1. CaNa<sub>2</sub>O<sub>4</sub>Zr in P2/m: r²SCAN effective electron mass in the b direction 0.64 m0, m<sub>e</sub>* along [101] 1.9 m0, m<sub>e</sub>* along [10−1] 5.0 m0
2. Ba<sub>3</sub>Ge<sub>4</sub>Mn<sub>2</sub>O<sub>14</sub> in C2: r2SCAN+U electron effective mass in a direction tilted 10 degrees from the c axis 2.2 m0, effective electron mass in the b direction 2.3 m0, effective mass of conduction electrons along a direction inclined 10° to the reciprocal lattice vector a* 7.4 m0